Compound & Symmetry & System & Method & Remark & Volume [Å³ per atom] \\
\hline
VFeF6 & R-3 & (0001) in-plane biaxial strain of +1% & GGA-PBEsol & - & 14.0 \\
Re5Ga & Cmmm & - & HSE & - & 14.5 \\
BaGd2O3 & P-3m1 & - & r²SCAN & not the ground state & 16.4 \\
ordered CdS0.25Se0.25Te0.5 & P-42m & - & Stillinger-Weber (force field) & - & 29.9 \\